Computed values

With transition-state theory on r2SCAN+rVV10, we obtain for the reaction O-SiCl3* + H2O2 → O-SiCl2(OOH)* + HCl (co-reactant's ligand exchange; following O-H* + SiCl4 → O-SiCl3* + HCl; the grafted Si is bonded to one O of the surface) on α-cristobalite SiO₂(101) with a single-silanol surface concentration of 4.9 × 10¹⁴ cm⁻² (in-plane supercell area of 1.63 nm²) (remark: this method missed its lab check on barriers) a log10 of the barrier-crossing rate in s⁻¹ per vacant site from the gas phase at 100 °C and 1 Torr of -1.5, a log10 of the barrier-crossing rate in s⁻¹ per vacant site from the gas phase at 200 °C and 1 Torr of -1.3, a log10 of the barrier-crossing rate in s⁻¹ per vacant site from the gas phase at 300 °C and 1 Torr of -1.1, a log10 of the barrier-crossing rate in s⁻¹ per vacant site from the gas phase at 400 °C and 1 Torr of -0.9, a log10(k/s⁻¹) from the adsorbed state at 100 °C of 0.6 and a log10(k/s⁻¹) from the adsorbed state at 200 °C of 2.7.